DFT results

HfFeGe (space group P-62m) / r2SCAN / formation energy per atom: -0.54 eV atom⁻¹